Calculated properties

We ran r2SCAN meta-GGA on MgCoRhO$_4$ in #74 (temperature: 300) and found that its highest principal lattice thermal conductivity (LTC) at room temperature from an r2SCAN phonon BTE calculation is 60.30 W m⁻¹ K⁻¹, its Tr(κ$_L$)/3 of the isotopically pure material at room temperature (BTE, r2SCAN functional) is 56.11 W m⁻¹ K⁻¹, its 4ph scattering rate Γ$_{4ph}$ normalised by the total rate for heat-carrying modes at room temperature (BTE with r2SCAN force constants) is 2 % and its phonon mean free path at 50% cumulative lattice thermal conductivity at room temperature (BTE, r2SCAN) is 196.3 nm.
We ran r2SCAN meta-GGA on LiInP2O7 in P21 and found that its magnetic moment per atom is 0.0 Bohr magnetons per atom.
We ran r2SCAN meta-GGA on matlockite-type SrIF (remark: without LO-TO splitting) and found that its maximum zone-center phonon frequency (no LO-TO splitting) is 297 cm⁻¹.
When pyrite FeS$_2$ is calculated with r2SCAN+rVV10, the magnetic moment per atom is 0.0 Bohr magnetons per atom.
We ran DD-RSH-CAM with spin-orbit coupling on PbGe$_2$S$_3$ in #14 and found that its calculated band gap is 1.7 eV.
When TaWO$_5$(ClO$_2$) in #2 is calculated with r2SCAN meta-GGA, the formation energy is -1.9 eV/atom.
We ran r2SCAN with independent particles and HSE06's gap, at 589 nm on scheelite-type CaZnF$_4$ and found that its birefringence at 589 nm (if below the direct band gap) is 0.007 and its real part of the refractive index at 589 nm (provided the direct gap exceeds the photon energy) is 1.48.
When Ca$_3$Ni$_4$As$_4$ in #187 is calculated with r2SCAN meta-GGA, the average volume per atom is 21 Å^3/atom.